Computed values

Compound & Symmetry & Functional & Excess enthalpy over a mechanical mixture of Immm LaSe₂ and Immm LaS₂ [meV per atom] \\
\hline
LaSeS & Cm & N12 & 15.84 \\